GaInO4Zn [R3m], Be at the In position (Be_{In}), ordered model, q = -1, Be relaxed off-site, without phonon–carrier scattering, n_def = 1×10²⁰ cm⁻³ / r2SCAN + T-matrix and Boltzmann transport (remark: this method missed its lab check on dopants that give free carriers; the defect's scattering is probably a little low; the real, disordered material conducts heat much less well) / lattice thermal conductivity along the c axis at 300 K: 15.4 W/(m·K)
4H-CSi, La at the C position (La_{C}), 4H polytype, La on the hexagonal C site and relaxed off it, q = +2, 1 unpaired electron, carrier scattering excluded, averaged over directions / PBEsol (partly with r2SCAN force constants) + T-matrix and Boltzmann transport (remark: the same calculation in r2SCAN missed its lab check on dopants that give free carriers; the defect's scattering is probably a little low; leaves out scattering by the defect's spin or reorientation; rough, as it's largely extrapolated to long waves; from a small supercell, whose images affect the defect strongly; sensitive to a small gap between the defect's levels) / lattice part of the thermal conductivity at 300 K with 1 × 10²¹ defects per cm³: 28.3 W/(m·K)